1. RbNb2O5 (space group Cmmm): r2SCAN (remark: doubtful: a missing or small moment may come from starting with too little spin, or none) theoretical band gap 0.0 eV
2. HfGe4SiN8 (space group C2/m), -1.5% uniaxial strain along [001]: HSE06@PBE theoretical band gap 2.3 eV
3. scandium aluminum arsenide (ScAlAs2) (space group P4/mmm, tetragonal): PBEsol theoretical band gap 0.0 eV
4. ordered Sn0.25Si0.75C (space group Pmm2, orthorhombic): RPBE theoretical band gap 1.0 eV
5. AlB5N6 (space group Amm2, orthorhombic): LDA theoretical band gap 2.2 eV
6. bismuth ruthenium aluminum oxide (Bi2RuAlO6) (space group P4/mmm, tetragonal), using the Bi2RuTiO6 cell parameters: PBEsol theoretical band gap 0.0 eV
7. Al2PSb (space group R3m), at 2 GPa: PBEsol+D3(BJ) theoretical band gap 0.3 eV
8. MgSiN2 (space group R3m, rhombohedral): PBEsol theoretical band gap 1.5 eV; vs experiment: MgSiN2 (Pna21): band gap 5.6 eV (X-ray emission and absorption)